Calculated properties

Within revTPSS, MnFePd3Ni3 intermetallic in P-4m2, #115 is found to have a magnetization M of 1.2 Bohr magnetons per atom.

CsCoTlF6 in Imma was studied in r2SCAN, where its magnetization M equals 0.0 Bohr magnetons per atom.

Within vdW-DF-cx, MgCu3O4 in P-43m (at 4 GPa) is found to have a magnetization M of 0.1 Bohr magnetons per atom.

Within PBEsol, CuCo7 intermetallic in P4/mmm, #123 is found to have a magnetization M of 1.4 Bohr magnetons per atom.

Within PW91, ScTaFe2 intermetallic in Fm-3m, #225 (lattice parameters set to TiTaFe2 values) is found to have a magnetization M of 0.0 Bohr magnetons per atom.

Within LDA, bcc nickel is found to have a magnetization M of 0.6 Bohr magnetons per atom. As measured, Ni (bcc, Im-3m) has a saturation moment per atom of 0.52 μB (film under 3.5 nm thick on GaAs(001)).

PdFePt3Ni3 intermetallic in P-4m2, #115 was studied in PBE, where its magnetization M equals 0.8 Bohr magnetons per atom.

the manganese germanide Mn3Ge in Pm-3n, #223 was studied in RPBE, where its magnetization M equals 0.6 Bohr magnetons per atom. In experiments on Mn3Ge (D0_22, I4/mmm), the saturation moment per atom is 0.23 μB (298 K, composition Mn3.4Ge).

Within PBEsol, zincochromite (zinc chromite) (under biaxial strain of +2.4% in the (001) plane) (remark: not the ground state) is found to have a magnetization M of 0.9 Bohr magnetons per atom.

Nb2CuCo in P4/mmm was studied in vdW-DF-cx, where its magnetization M equals 0.0 Bohr magnetons per atom.

the cadmium manganese oxide CdMnO2 in P3m1, #156 was studied in LDA, where its magnetization M equals 1.2 Bohr magnetons per atom.

Within LDA, the hafnium tungsten vanadium oxide HfWV2O8 in Cmmm, #65 (ferromagnetic (010) sheets with alternating magnetization) is found to have a magnetization M of 0.0 Bohr magnetons per atom.

MnPdPtNi9 intermetallic in P4mm, #99 was studied in r2SCAN, where its magnetization M equals 0.9 Bohr magnetons per atom.

Cr2AsBr in P3m1, #156 (pressure: 4 GPa) was studied in LDA, where its magnetization M equals 0.3 Bohr magnetons per atom.

Within PBEsol, CaTi2Sn2 intermetallic in P4/nmm, #129 (remark: doubtful) is found to have a magnetization M of 0.4 Bohr magnetons per atom.

CuNi2O4 in Fd-3m was studied in WC, where its magnetization M equals 0.1 Bohr magnetons per atom.